DFT results

| Formula | Symmetry | Case | Functional | Result |
|---|---|---|---|---|
| α-Al2O3 | R-3c | nearest-neighbor Ca_{Al}–F_{O} pair, +1 charge state, S = 1/2, symmetry close to C1 | r2SCAN on HSE06 geometries | total spin population on the Al atoms -0.01 electrons; total spin population on the Ca atoms 0.01 electrons; total spin population on the F atoms 0.00 electrons; total spin population on the O atoms 1.00 electrons |
| w-AlN | - | nearest-neighbor Li_{Al}–Ti_{Al} pair, charge state 0, total spin 1/2, point group approx. Cs | PBEsol on HSE06 geometries | total spin population on the Al atoms 0.02 electrons; total spin population on the Li atoms 0.02 electrons; total spin population on the N atoms 0.95 electrons; total spin population on the Ti atoms 0.00 electrons |